Q: What does r2SCAN+rVV10 give for polar orthorhombic (Pca21) ZrO2 with Y on 6.25% of the cation sites and Nb on 6.25% of the cation sites (0% biaxially strained (001) film, disorder represented by a single Zr28Y2Nb2O64 SQS, concerted polarization flip via Pbcm as the oxygens pass between cations from one side of their plane to the other) (remark: this method missed its lab check; real films switch at far lower fields)?
A: The intrinsic coercive field from the path's steepest slope (forward) is 13.7 MV/cm and the intrinsic coercive field from the path's steepest slope (backward) is 13.7 MV/cm.